Calculated properties

* low-cristobalite SiO2(101) carrying 4.9 single (Q³) SiOH groups per 100 Å², reaction O-AlEt(OH)* + H2O → O-Al(OH)2* + C2H6 (co-reactant's ligand exchange; following O-H* + AlEt3 → O-AlEt2* + C2H6 and then O-AlEt2* + H2O → O-AlEt(OH)* + C2H6; the grafted Al is bonded to one O and one OH of the surface), computational cell spanning 1.63 nm^2: HSE06-D3(BJ)//r2SCAN+rVV10 (remark: not checked against measurements; includes a rearrangement of the surface) reactant adsorption energy (negative if bound) -1.08 eV